Computed values

* Li2InAlTe4 (I-4): r2SCAN meta-GGA max. principal κL (300 K, BTE, r2SCAN) 6.12 W/(m·K)
* Mg2GaAsN4 (Pmn2_1): r2SCAN meta-GGA max. principal κL (300 K, BTE, r2SCAN) 66.88 W/(m·K)
* CuCdGaS3 (Cm): r2SCAN meta-GGA max. principal κL (300 K, BTE, r2SCAN) 7.25 W/(m·K), κL(isotopically pure)/κL(natural) − 1 (r2SCAN, 300 K) 1.62 %
* K2ZnS2 (Ibam): r2SCAN meta-GGA max. principal κL (300 K, BTE, r2SCAN) 2.33 W/(m·K)